amorphous InGaZnO4, O atom (bonded to 1 In, 1 Ga and 2 Zn; 3.94 Å from the defect) at interstitial H (charge -1; as H on metal; nearest metals In at 1.8 Å, In at 2.0 Å, Ga at 2.7 Å, Zn at 2.7 Å and Zn at 3.0 Å) / DFT (r2SCAN) (remark: such values missed their lab check; a learned potential made the glass; usually not the lowest form at this charge; includes a lasting rearrangement of the glass; the sign means little, as η is near 1) / quadrupole coupling C_Q of ¹⁷O: -1.38 MHz / field-gradient asymmetry η: 0.90